Computed values

SnPbSe2 (space group No. 129) by GGA-PBEsol -> cell length a 4.251 angstrom, c-axis length 12.07 angstrom
Zn4AuCa5 (space group No. 123), Sr_Ca center (site 2 of 3), x_Sr = 20% by r²SCAN -> cell length a 3.694 angstrom, c-axis length 18.38 angstrom, mean dopant–neighbour distance over the 8 closest atoms 3.332 angstrom, relative change in volume per atom 3.396 %
PdLaP (space group No. 194) by r²SCAN -> cell length a 4.280 angstrom, c-axis length 7.991 angstrom; vs observed: a = 4.269, c = 7.909 Å (Ni2In type)
MnZnCa3O6 (space group No. 167), Co_Zn center, 1-in-4 replacement by r²SCAN (remark: not the ground state) -> cell length a 9.110 angstrom, c-axis length 10.55 angstrom, mean dopant–neighbour distance over the 6 closest atoms 2.128 angstrom, relative change in volume per atom -0.197 %